1. Hf2Zr3C2N3 (space group R3m), phosphorus dopant on a carbon site (next to 3 Hf and 3 Zr), 1-in-8 replacement: vdW-DF-cx density of states within about 0.4 eV of the Fermi energy 0.249 states/eV per atom
2. HfCo6Ge4Si2 (space group P312), lead dopant on a germanium site (site 1 of 3), 1-in-12 replacement: OFR2 (remark: doubtful: the cells may differ in a second way, such as a distortion that only some of them made, so their differences needn't come from the stated change) density of states within about 0.4 eV of the Fermi energy 0.619 states/eV per atom
3. Pt3NiSe8 (space group R-3m), P substituting for Se (next to 3 Pt), 1 in 32: OFR2 density of states within about 0.4 eV of the Fermi energy 0.263 states/eV per atom
4. Sr3CaZn4 (space group P4/mmm), lanthanum dopant on a calcium site, 1-in-4 replacement: BEEF-vdW density of states within about 0.4 eV of the Fermi energy 0.715 states/eV per atom
5. PtIn5 (space group I4/mcm): hybrid DFT (HSE06) (remark: doubtful) density of states within about 0.4 eV of the Fermi energy 0.194 states/eV per atom
6. TaCo2P2 (space group P-3m1), arsenic dopant on a phosphorus site, 1-in-12 replacement: r2SCAN+SOC density of states within about 0.4 eV of the Fermi energy 0.545 states/eV per atom
7. SrAg6Zn6 (space group C2/m), neutral Zn-on-Ag antisite (site 2 of 3), 26-atom cell: hybrid DFT (HSE06) density of states within about 0.4 eV of the Fermi energy 0.269 states/eV per atom
8. La2Ir4ZnGe3 (space group P-4m2): DFT (r2SCAN) density of states within about 0.4 eV of the Fermi energy 0.508 states/eV per atom
9. PtCu6 (space group I4/mmm), neutral platinum monovacancy, 35 atoms/cell: DFT (PBEsol) density of states within about 0.4 eV of the Fermi energy 0.360 states/eV per atom
10. MnFe2Pt2Ni5 (space group C2/m), neutral platinum monovacancy, 30 atoms/cell: WC density of states within about 0.4 eV of the Fermi energy 0.883 states/eV per atom, electron spin polarization in an energy window around EF -44.24 %, total spin magnetic moment of the cell 40.22 Bohr magnetons, maximum site-projected spin moment 3.528 Bohr magnetons
11. δ-Al3Ni2 (space group P-3m1): HISS density of states within about 0.4 eV of the Fermi energy 0.208 states/eV per atom
12. PtRh2S4 (space group I4_1/amd), neutral interstitial xenon, 28 atoms/cell: OFR2 density of states within about 0.4 eV of the Fermi energy 0.407 states/eV per atom